DFT results

Q: What does DFT-LDA give for monoclinic barium aluminum zirconium oxide BaAl2ZrO6 (P21/m)?
A: The hole eff. mass (directional harmonic avg.) is 1.450 m_e.